formula	space group	system	theory	result
V2Ti2Si3Ge	Pm	+1% uniaxial strain along [010]	r²SCAN	longest Si bond length in the first coordination shell 2.792 Å; average transverse strain -0.332 %
Ni2GeSi	P21/m	+2% uniaxial strain along [010]	GGA-PBE	longest Si bond length in the first coordination shell 2.424 Å; average transverse strain -0.823 %
Ti3PtSi4	Pm	-1% biaxial strain in the (001) plane	GGA-PBEsol	longest Si bond length in the first coordination shell 2.805 Å; perpendicular strain ε⊥ along the (001) normal 1.506 %
GeSiO4	Pc	+1.5% biaxial strain in the (001) plane	LDA	longest Si bond length in the first coordination shell 1.625 Å; perpendicular strain ε⊥ along the (001) normal -0.294 %